{"compound": "α-Al2O3", "space_group": "R-3c", "system": "interstitial Ag, in the growth that favours it most, with chemical potentials relative to the elements of 0 eV for Ag", "method": "r2SCAN with HSE06 band edges", "remark": "a lower state may be missing; not checked against measurements", "ΔEf(q = 0) with the Fermi energy at the VBM [eV]": 12.30, "ΔEf(q = -1) with the Fermi energy at the VBM [eV]": 18.69, "ΔEf(q = -2) with the Fermi energy at the VBM [eV]": 27.20, "ΔEf(q = -3) with the Fermi energy at the VBM [eV]": 35.53}
{"compound": "adsorbed BCl2 on alpha-cristobalite SiO2(101), 4.9 single SiOH/nm²", "system": "molecular adsorption, coverage 0.61 nm⁻²", "method": "r2SCAN+rVV10", "remark": "this method missed its lab check; at best metastable, as a reacted form is lower in r2SCAN+rVV10", "adsorption energy E_ads (negative = exothermic) [eV]": -0.81}
{"compound": "dimerized Si0.5Ge0.5(100)-2×1 with one H adsorbed at each end of every dimer", "system": "reaction Si-H* + Hf(NMe2)4 → Si-Hf(NMe2)3* + HNMe2 (ligand exchange on a hydrogen-ended surface), cell cross-section 1.22 nm² parallel to the surface", "method": "transition-state theory on r2SCAN+rVV10", "remark": "not checked against measurements; a lower path may exist; one random arrangement of the alloy", "log10(k/s⁻¹) from the adsorbed state at 100 °C": 5.9, "log10(k/s⁻¹) from the adsorbed state at 200 °C": 7.4, "log10(k/s⁻¹) from the adsorbed state at 300 °C": 8.4, "log10(k/s⁻¹) from the adsorbed state at 400 °C": 9.1}
{"compound": "O-O dimer formed by self-trapped holes (peroxide, defect charge +2) in an amorphous oxide with cation ratio In:Ga:Zn = 2:1:1", "system": "charge +2, as a peroxide ion, with O bonded to In at 2.21 Å, In at 2.24 Å, In at 2.46 Å, and O bonded to Ga at 2.02 Å, Zn at 2.04 Å, Zn at 2.48 Å", "method": "DFT (r2SCAN)", "remark": "a learned potential made the glass; the holes would rather be in the valence band", "O–O bond length [Å]": 1.496, "harmonic frequency of the defect's highest localized mode with the host clamped [cm-1]": 823, "mean q_Bader of that O [e]": -0.71}